DFT results

formula  symmetry  system  theory  calculated min. direct gap [eV]
Zr₃GeO₈  I4̄2m, #121  under biaxial strain of -0.8% in the (001) plane  DFT (PBE)  4.274